{"formula": "amorphous SiO2 with 4.1×10¹⁴ OH/cm²", "case": "reaction O-H* + MoCl5 → O-MoCl4* + HCl at a full inhibitor layer of (tert-butyl)(dimethylamino)dimethylsilane (bound by SiMe2(tBu)(NMe2) + H* → SiC6H15* + C2H7N; 2.1 per nm²), slab cell with a surface area of 1.45 nm²", "xc": "HSE06-D3(BJ)//r²SCAN+rVV10", "remark": "not checked against measurements; one patch of a glass that a learned potential made; the slab has a lower form", "E_TS relative to the separated reactants [eV]": 0.54, "barrier height measured from the adsorbed state [eV]": 1.40, "change in transition-state energy due to the inhibitor (inhibited − uninhibited, most favorable site on each) [eV]": 1.05, "reaction energy with the products still adsorbed, referenced to the separated reactants [eV]": 0.27, "energy of the separated products relative to the separated reactants [eV]": -0.12}
{"formula": "Ru(0001) (clean surface)", "case": "reaction Hf(MeCp)2Me(OMe) → C14H19HfO* + H* (by C-H scission; Hf(MeCp)2Me(OMe) = methoxo(methyl)bis(methylcyclopentadienyl)hafnium) at a full inhibitor layer of acetylacetone (enol) (bound by Hacac → C5H7O2* + ½ H2; 2.5 per nm²), slab cell with a surface area of 1.57 nm²", "xc": "rev-vdW-DF2//r²SCAN+rVV10", "remark": "not checked against measurements", "E_TS relative to the separated reactants [eV]": 0.98, "barrier height measured from the adsorbed state [eV]": 1.84, "change in transition-state energy due to the inhibitor (inhibited − uninhibited, most favorable site on each) [eV]": 2.70, "reaction energy with the products still adsorbed, referenced to the separated reactants [eV]": 0.71}